DFT results

TlNdSe2 (R-3m), carriers: holes by full matrix elements in PBEsol, on HSE06's bands -> hole mobility μh (full matrix elements) 130 cm² V⁻¹ s⁻¹
Zr6RuSi2 (P-62m), (10-10) surface by DFT (r2SCAN) -> electron work function 3.47 eV
C₄GeSi₃ (I-42m), (110) slab by DFT (r2SCAN) -> surface energy per unit area 3.09 J/m²
AlLuO₆Te (P312) by DFT (r2SCAN) -> modulus of rigidity 95 GPa, Young's modulus 241 GPa
N₈Zr₇ (Fm-3m) by DFT (r2SCAN) -> enthalpy of formation -1.87 eV per atom
Nb₂Ti (P-3m1) by DFT (r2SCAN) -> atomic volume 17.7 Å3/atom
Cs₂Mg₃O₁₆W₄ (I-42d) by r2SCAN+U -> modulus of rigidity 11 GPa, Young's modulus 26 GPa
B₄W₃ (Cmmm) by DFT (PBEsol) -> modulus of rigidity 208 GPa, Young's modulus 512 GPa